{"compound": "gaseous Sn2Cl4 in the saturated vapor over solid SnCl2", "system": "chain structure, space group Pnma, 4 formula units per primitive cell", "method": "r²SCAN+rVV10//rev-vdW-DF2", "remark": "the same calculation in rev-vdW-DF2 missed its lab check on differences between like compounds; melting and decomposition are ignored; the crystal's vibrations may need more k-points", "vapor mole fraction yi at P_sat = 1 Torr": 0.28}
{"compound": "gaseous W2Br8S2 in the saturated vapor over solid W2Br8S2", "system": "molecular crystal, sp. gr. P21/c, Z(primitive) = 2", "method": "rev-vdW-DF2", "remark": "this method missed its lab check on differences between like compounds; melting and decomposition are ignored; the crystal's vibrations may need more k-points; this functional's sublimation energies depend on the pseudopotentials", "vapor mole fraction yi at P_sat = 1 Torr": 1.3e-07}
{"compound": "gaseous W2F8S2 in the saturated vapor over solid WSF4", "system": "chain structure, space group Pca21, 8 formula units per primitive cell", "method": "PBE0-D4//rev-vdW-DF2", "remark": "the same calculation in rev-vdW-DF2 missed its lab check on differences between like compounds; melting and decomposition are ignored", "vapor mole fraction yi at P_sat = 1 Torr": 2e-05}
{"compound": "gaseous Zr2(NMe2)8 in the saturated vapor over solid Zr2(NMe2)8", "system": "molecular crystal, space group C2/c, Z = 2 in the primitive cell, hypothetical structure based on the Hf analogue", "method": "r²SCAN-D4//rev-vdW-DF2", "remark": "the same calculation in rev-vdW-DF2 missed its lab check on differences between like compounds; melting and decomposition are ignored; this method overstates metal-organics' vapor pressures, on average over tenfold; a very soft mode may overstate the entropy and pressure", "vapor mole fraction yi at P_sat = 1 Torr": 2.5e-09}
{"compound": "gaseous LaC12H42N3Si6 in the saturated vapor over solid La2(C4H14NSi2)6 (C4H14NSi2 has SMILES C[SiH](C)[N-][SiH](C)C)", "system": "molecular crystal, space group P-1, 2 formula units per primitive cell", "method": "r²SCAN+rVV10//rev-vdW-DF2", "remark": "the same calculation in rev-vdW-DF2 missed its lab check on differences between like compounds; melting and decomposition are ignored", "vapor mole fraction yi at P_sat = 1 Torr": 1}
{"compound": "gaseous Ga2(C8H18As)2(Et)4 in the saturated vapor over solid Ga2(C8H18As)2(Et)4 (C8H18As has SMILES CC(C)(C)[As-]C(C)(C)C)", "system": "molecular crystal, space group P2/c, Z = 2 in the primitive cell, hypothetical structure based on the In analogue", "method": "PBE0-D4//rev-vdW-DF2", "remark": "the same calculation in rev-vdW-DF2 missed its lab check on differences between like compounds; melting and decomposition are ignored; this method overstates metal-organics' vapor pressures, on average over tenfold", "vapor mole fraction yi at P_sat = 1 Torr": 1}
{"compound": "gaseous Ga2(C4H7O3)2(Me)4 in the saturated vapor over solid Ga2(C4H7O3)2(Me)4 (C4H7O3 has SMILES COC(=O)C(C)[O-])", "system": "molecular crystal, sp. gr. P21/c, Z(primitive) = 2", "method": "r²SCAN-D4//rev-vdW-DF2", "remark": "the same calculation in rev-vdW-DF2 missed its lab check on differences between like compounds; melting and decomposition are ignored; this method overstates metal-organics' vapor pressures, on average over tenfold", "vapor mole fraction yi at P_sat = 1 Torr": 0.97}
{"compound": "gaseous AlC4Cl2H10NO in the saturated vapor over solid Al2(dmae)2Cl4", "system": "molecular crystal, space group P21/c, Z = 2 in the primitive cell, hypothetical structure based on the Ga analogue", "method": "PBE0-D4//rev-vdW-DF2", "remark": "the same calculation in rev-vdW-DF2 missed its lab check on differences between like compounds; melting and decomposition are ignored; this method overstates metal-organics' vapor pressures, on average over tenfold", "vapor mole fraction yi at P_sat = 1 Torr": 0.00056}
{"compound": "gaseous ZnC10H20N2S4 in the saturated vapor over solid Zn2(S2CNEt2)4", "system": "molecular crystal, space group P21/c, 2 formula units per primitive cell", "method": "PBE0-D4//rev-vdW-DF2", "remark": "the same calculation in rev-vdW-DF2 missed its lab check on differences between like compounds; melting and decomposition are ignored; this method overstates metal-organics' vapor pressures, on average over tenfold", "vapor mole fraction yi at P_sat = 1 Torr": 1}
{"compound": "gaseous TaCl5 in the saturated vapor over solid Ta2Cl10", "system": "molecular crystal, space group C2/m, 3 formula units per primitive cell", "method": "rev-vdW-DF2", "remark": "this method missed its lab check on differences between like compounds; melting and decomposition are ignored; this functional's sublimation energies depend on the pseudopotentials", "vapor mole fraction yi at P_sat = 1 Torr": 1}
{"compound": "gaseous GaC6H16NO in the saturated vapor over solid Ga2(dmae)2(Me)4", "system": "molecular crystal, space group Pna21, hypothetical packing copied from the In analogue", "method": "rev-vdW-DF2", "remark": "this method missed its lab check on differences between like compounds; melting and decomposition are ignored; this method overstates metal-organics' vapor pressures, on average over tenfold; this functional's sublimation energies depend on the pseudopotentials", "vapor mole fraction yi at P_sat = 1 Torr": 0.41}
{"compound": "gaseous Zn2Cl4 in the saturated vapor over solid ZnCl2", "system": "layered structure, space group P42/nmc, 2 formula units per primitive cell", "method": "r²SCAN-D4//rev-vdW-DF2", "remark": "the same calculation in rev-vdW-DF2 missed its lab check on differences between like compounds; melting and decomposition are ignored", "vapor mole fraction yi at P_sat = 1 Torr": 0.017}
{"compound": "gaseous AlC4H13N2 in the saturated vapor over solid Al2(C2H7N2)2(Me)4 (C2H7N2 has SMILES CN(C)[NH-])", "system": "hypothetical molecular crystal isostructural with the Ga analogue, space group P1̄, 1 f.u. per primitive cell", "method": "r²SCAN+rVV10//rev-vdW-DF2", "remark": "the same calculation in rev-vdW-DF2 missed its lab check on differences between like compounds; melting and decomposition are ignored; a very soft mode may overstate the entropy and pressure", "vapor mole fraction yi at P_sat = 1 Torr": 2.8e-09}
{"compound": "gaseous Ga2(C2H7N2)2(Me)4 in the saturated vapor over solid Ga2(C2H7N2)2(Me)4 (C2H7N2 has SMILES CN(C)[NH-])", "system": "1 formula unit per primitive cell of the P1̄ molecular crystal", "method": "PBE0-D4//rev-vdW-DF2", "remark": "the same calculation in rev-vdW-DF2 missed its lab check on differences between like compounds; melting and decomposition are ignored; this method overstates metal-organics' vapor pressures, on average over tenfold", "vapor mole fraction yi at P_sat = 1 Torr": 1}
{"compound": "gaseous GaC5Cl2H11O2 in the saturated vapor over solid Ga2(mmp)2Cl4", "system": "molecular crystal, sp. gr. P21/c, Z(primitive) = 2", "method": "rev-vdW-DF2", "remark": "this method missed its lab check on differences between like compounds; melting and decomposition are ignored; this method overstates metal-organics' vapor pressures, on average over tenfold; this functional's sublimation energies depend on the pseudopotentials", "vapor mole fraction yi at P_sat = 1 Torr": 0.050}
{"compound": "gaseous AlC4H12N in the saturated vapor over solid Al2(NEt2)2H4", "system": "molecular crystal, space group P21/c, 2 formula units per primitive cell", "method": "r²SCAN-D4//rev-vdW-DF2", "remark": "the same calculation in rev-vdW-DF2 missed its lab check on differences between like compounds; melting and decomposition are ignored; this method overstates metal-organics' vapor pressures, on average over tenfold; a very soft mode may overstate the entropy and pressure", "vapor mole fraction yi at P_sat = 1 Torr": 6.8e-14}
{"compound": "gaseous Zn4(dmae)4(Me)4 in the saturated vapor over solid Zn4(dmae)4(Me)4", "system": "molecular crystal, sp. gr. P42/n, Z(primitive) = 2", "method": "rev-vdW-DF2", "remark": "this method missed its lab check on differences between like compounds; melting and decomposition are ignored; this method overstates metal-organics' vapor pressures, on average over tenfold; this functional's sublimation energies depend on the pseudopotentials", "vapor mole fraction yi at P_sat = 1 Torr": 0.014}
{"compound": "gaseous Cd2I4 in the saturated vapor over solid CdI2", "system": "layered structure, space group P-3m1, 1 formula unit per primitive cell", "method": "PBE0-D4//rev-vdW-DF2", "remark": "the same calculation in rev-vdW-DF2 missed its lab check on differences between like compounds; melting and decomposition are ignored", "vapor mole fraction yi at P_sat = 1 Torr": 0.0050}
{"compound": "gaseous Al2(C2H6NO)2(Et)4 in the saturated vapor over solid Al2(C2H6NO)2(Et)4 (C2H6NO has SMILES NCC[O-])", "system": "molecular crystal, sp. gr. P21/c, Z(primitive) = 2", "method": "rev-vdW-DF2", "remark": "this method missed its lab check on differences between like compounds; melting and decomposition are ignored; this method overstates metal-organics' vapor pressures, on average over tenfold; this functional's sublimation energies depend on the pseudopotentials", "vapor mole fraction yi at P_sat = 1 Torr": 0.92}
{"compound": "gaseous CuC9H20N3 in the saturated vapor over solid Cu2(iPr-guan)2", "system": "molecular crystal, space group C2221, 2 formula units per primitive cell", "method": "r²SCAN+rVV10//rev-vdW-DF2", "remark": "the same calculation in rev-vdW-DF2 missed its lab check on differences between like compounds; melting and decomposition are ignored", "vapor mole fraction yi at P_sat = 1 Torr": 1.1e-20}
{"compound": "gaseous In2(C7H17N2O)2(Me)4 in the saturated vapor over solid In2(C7H17N2O)2(Me)4 (C7H17N2O has SMILES CN(C)CC([O-])CN(C)C)", "system": "molecular crystal, space group P-1, 1 formula unit per primitive cell, an ordered model of a disordered crystal", "method": "r²SCAN+rVV10//rev-vdW-DF2", "remark": "the same calculation in rev-vdW-DF2 missed its lab check on differences between like compounds; melting and decomposition are ignored; a very soft mode may overstate the entropy and pressure", "vapor mole fraction yi at P_sat = 1 Torr": 0.98}
{"compound": "gaseous MoF5 in the saturated vapor over solid Mo4F20", "system": "molecular crystal, space group C2/m, 1 formula unit per primitive cell", "method": "r²SCAN+rVV10//rev-vdW-DF2", "remark": "the same calculation in rev-vdW-DF2 missed its lab check on differences between like compounds; melting and decomposition are ignored; the crystal's vibrations may need more k-points; a very soft mode may overstate the entropy and pressure", "vapor mole fraction yi at P_sat = 1 Torr": 0.0019}
{"compound": "gaseous OsC8F6HN2O3 in the saturated vapor over solid Os2(C5HF6N2)2(CO)6 (C5HF6N2 has SMILES FC(F)(F)c1cc(C(F)(F)F)[n-]n1)", "system": "molecular crystal, space group P-421m, 2 formula units per primitive cell", "method": "r²SCAN+rVV10//rev-vdW-DF2", "remark": "the same calculation in rev-vdW-DF2 missed its lab check on differences between like compounds; melting and decomposition are ignored", "vapor mole fraction yi at P_sat = 1 Torr": 2.9e-18}
{"compound": "gaseous InC12H27O3 in the saturated vapor over solid In2(OtBu)6", "system": "molecular crystal, space group P-1, 1 formula unit per primitive cell, an ordered model of a disordered crystal", "method": "r²SCAN+rVV10//rev-vdW-DF2", "remark": "the same calculation in rev-vdW-DF2 missed its lab check on differences between like compounds; melting and decomposition are ignored; a very soft mode may overstate the entropy and pressure", "vapor mole fraction yi at P_sat = 1 Torr": 3.8e-07}